DFT results

Compound & Symmetry & Case & Method & Cell volume per atom [Å3/atom] \\
\hline
Na4Br3Cl & No. 221 & - & PBEsol & 25.2 \\
lithium copper fluoride LiCuF2 & No. 123 & - & PBE & 11.1 \\
silver lead nitride AgPbN & No. 186 & - & PBEsol & 17.6 \\
Mg8S3Se3Te2 & P3m1 & - & PET-OMat-S (machine-learned potential) & 27.1 \\
intermetallic TiNbMo4 & No. 10 & at 3 GPa & PET-OMAD-S (machine-learned potential) & 15.4 \\
intermetallic Pd5AuSn2 & No. 38 & at 12 GPa & PBEsol & 15.1 \\
InGa3Sb4 & P-43m & - & PBE & 31.6 \\
intermetallic W2IrPt & No. 25 & - & PET-MAD-S 1.6 (machine-learned potential) & 15.1 \\